Calculated properties

r2SCAN+rVV10 predicts that F$_3$N$_2$Pd (space group C2/m) has a highest spin moment in any atom-centred sphere of 0.46 μ_B.
r²SCAN gives AuCu$_4$Th (space group F$\bar{4}$3m) a 5d-projected electron count per Au site in the occupied bands of 9.5 and an E$_F$-referenced center of mass of the occupied Au 5d partial DOS of -5.05 eV.
r²SCAN gives AsLi$_2$NaS$_4$ (space group I$\bar{4}$2m) an electron effective mass of 0.67 mₑ.
r²SCAN gives KMg4(PO4)3 (space group Pnnm) an average QTAIM atomic volume of K of 19.9 Å^3, an average QTAIM atomic volume of Mg of 4.9 Å^3, an average QTAIM atomic volume of P of 2.7 Å^3 and an average QTAIM atomic volume of O of 15.8 Å^3.